Simulation summary

According to r2SCAN, an aluminum-site vacancy (V_Al) in w-AlN (total magnetic moment 2 μB for q = -1 and 1 μB for q = -2) (remark: this method missed its lab check) has a transition level above valence band (-1/-2) of 1.92 eV and a transition level below conduction band (-1/-2) of 2.98 eV. At the DD-RSH-CAM level, a nitrogen dopant on an oxygen site (N_O) in cubic Dy2O3 (remark: the host's gap may be too wide; this method missed its lab check; 4f levels left out) shows a transition level above valence band (+3/+2) of 2.14 eV, a transition level below conduction band (+3/+2) of 4.60 eV, a transition level above valence band (+2/0) of 2.67 eV, a transition level below conduction band (+2/0) of 4.06 eV, a transition level above valence band (0/-1) of 3.49 eV and a transition level below conduction band (0/-1) of 3.24 eV.